Simulation summary

Task: estimate the r2SCAN result for Au5Si in P1, triclinic.
Answer: gold 5d occupation number per atom 9.7, centroid of the occupied Au 5d PDOS (E_F = 0) -4.68 eV, silicon 3p occupation number per atom 3.1 and centroid of the occupied Si 3p PDOS (E_F = 0) -4.66 eV

Q: What does r2SCAN+rVV10 give for Rb2La2USe6 in C2/m, monoclinic?
A: The uranium 5f occupation number per atom is 2.9, the VBM-referenced center of mass of the occupied U 5f partial DOS is -0.57 eV, the selenium 4p occupation number per atom is 4.7 and the VBM-referenced center of mass of the occupied Se 4p partial DOS is -2.05 eV.

Q: What does r2SCAN+rVV10 give for C2H5ClN4 in P21/c, monoclinic?
A: The chlorine 3p occupation number per atom is 5.7 and the VBM-referenced center of mass of the occupied Cl 3p partial DOS is -0.43 eV.

Task: estimate the r2SCAN result for Ca2AgGa3 in Cm.
Answer: silver 4d occupation number per atom 9.8, centroid of the occupied Ag 4d PDOS (E_F = 0) -5.26 eV, gallium 4s occupation number per atom 1.3, centroid of the occupied Ga 4s PDOS (E_F = 0) -6.47 eV, gallium 4p occupation number per atom 2.7 and centroid of the occupied Ga 4p PDOS (E_F = 0) -2.54 eV

Task: estimate the r2SCAN result for YAu8Zn4 in I4/mmm.
Answer: yttrium 4d occupation number per atom 2.2, centroid of the occupied Y 4d PDOS (E_F = 0) -3.30 eV, gold 5d occupation number per atom 9.8, centroid of the occupied Au 5d PDOS (E_F = 0) -4.85 eV, zinc 3d occupation number per atom 10 and centroid of the occupied Zn 3d PDOS (E_F = 0) -7.87 eV

Task: estimate the r2SCAN+rVV10 result for Rb2TiI4Br2 in C2/m.
Answer: rubidium 4p occupation number per atom 6.0, VBM-referenced center of mass of the occupied Rb 4p partial DOS -10.18 eV, titanium 3d occupation number per atom 2.6, VBM-referenced center of mass of the occupied Ti 3d partial DOS -2.48 eV, iodine 5p occupation number per atom 5.4 and VBM-referenced center of mass of the occupied I 5p partial DOS -1.46 eV

Q: What does r2SCAN give for Gd4Ni13C4 in Cmmm, orthorhombic?
A: The gadolinium 5d occupation number per atom is 2.3, the centroid of the occupied Gd 5d PDOS (E_F = 0) is -2.93 eV, the gadolinium 4f occupation number per atom is 7.1, the centroid of the occupied Gd 4f PDOS (E_F = 0) is -4.88 eV, the nickel 3d occupation number per atom is 8.8 and the centroid of the occupied Ni 3d PDOS (E_F = 0) is -2.14 eV.

Q: What does r2SCAN give for LaRu2CP in Cmcm?
A: The lanthanum 5d occupation number per atom is 2.2, the lanthanum 4f occupation number per atom is 0.2, the centroid of the occupied La 4f PDOS (E_F = 0) is -2.47 eV, the ruthenium 4d occupation number per atom is 7.2, the centroid of the occupied Ru 4d PDOS (E_F = 0) is -3.05 eV and the carbon 2p occupation number per atom is 2.9.

Task: estimate the r2SCAN result for YNb2Pd9 in I4/mmm, tetragonal.
Answer: yttrium 4d occupation number per atom 2.0, centroid of the occupied Y 4d PDOS (E_F = 0) -2.62 eV, niobium 4d occupation number per atom 4.0, centroid of the occupied Nb 4d PDOS (E_F = 0) -3.00 eV, palladium 4d occupation number per atom 9.2 and centroid of the occupied Pd 4d PDOS (E_F = 0) -3.15 eV

Q: What does r2SCAN give for BaCuMnS3 in Cmcm, orthorhombic?
A: The sulfur 3p occupation number per atom is 5.1 and the centroid of the occupied S 3p PDOS (E_F = 0) is -3.08 eV.

Q: What does r2SCAN+U+rVV10 give for TlMnScBr6 in P-31c?
A: The thallium 6s occupation number per atom is 2.0, the VBM-referenced center of mass of the occupied Tl 6s partial DOS is -3.47 eV, the thallium 6p occupation number per atom is 0.8, the manganese 3d occupation number per atom is 5.2, the VBM-referenced center of mass of the occupied Mn 3d partial DOS is -3.29 eV and the scandium 3d occupation number per atom is 1.5.

Task: estimate the r2SCAN result for La2Co2In in Pbam, orthorhombic.
Answer: indium 5s occupation number per atom 1.2, centroid of the occupied In 5s PDOS (E_F = 0) -5.44 eV, indium 5p occupation number per atom 2.2 and centroid of the occupied In 5p PDOS (E_F = 0) -1.59 eV

Task: estimate the r2SCAN result for LaAu3Sn2 in Immm, orthorhombic.
Answer: tin 5s occupation number per atom 1.5, centroid of the occupied Sn 5s PDOS (E_F = 0) -7.28 eV, tin 5p occupation number per atom 2.8 and centroid of the occupied Sn 5p PDOS (E_F = 0) -2.99 eV

Q: What does r2SCAN give for ThP2N4 in C2, monoclinic?
A: The nitrogen 2p occupation number per atom is 4.2 and the VBM-referenced center of mass of the occupied N 2p partial DOS is -3.92 eV.

Q: What does r2SCAN give for Ag3Au4Ga in Immm, orthorhombic?
A: The silver 4d occupation number per atom is 9.9, the centroid of the occupied Ag 4d PDOS (E_F = 0) is -4.74 eV, the gold 5d occupation number per atom is 9.7, the centroid of the occupied Au 5d PDOS (E_F = 0) is -4.54 eV, the gallium 4s occupation number per atom is 1.4 and the centroid of the occupied Ga 4s PDOS (E_F = 0) is -6.84 eV.

Q: What does r2SCAN give for Rh4SnAs3 in Imm2?
A: The arsenic 4s occupation number per atom is 1.6, the centroid of the occupied As 4s PDOS (E_F = 0) is -12.21 eV, the arsenic 4p occupation number per atom is 3.3 and the centroid of the occupied As 4p PDOS (E_F = 0) is -4.74 eV.